- bare Si(100), with buckled dimers (p(2×2)), one impact of a neutral 5 eV H atom, incident along the normal, aimed at a point 0.1 Å from the highest Si atom, on a line that passes 0.10 Å from Si at the top and 1.82 Å from Si 1.4 Å below the top, slab at 0 K: r2SCAN molecular dynamics (remark: not checked against measurements; one trajectory, not a mean) final count N_broken of broken slab bonds 0.00